m-hafnium dioxide, interstitial carbon (C_{i}), overall spin moment 1 μB when the defect charge is -1, 0 μB when it is -2, metastable arrangement when it is -1
functional: DFT (r2SCAN)
remark: one charge is never the lowest (negative U); the host also self-traps holes; such barriers missed their lab check, and real ones can be far lower
Marcus activation energy for hole capture by the defect in charge state -2: 0.58 eV

Si (elemental silicon), aluminum-vacancy complex (Al_{Si}–Vac_{Si}), net spin moment: 2 μB for charge -1, 1 μB for charge -2
functional: hybrid DFT (HSE06)
remark: the spin is unsure; it has rearranged away from the named sites; such barriers missed their lab check, and real ones can be far lower
activation barrier for capture of an electron at charge -1, Marcus model: 0.07 eV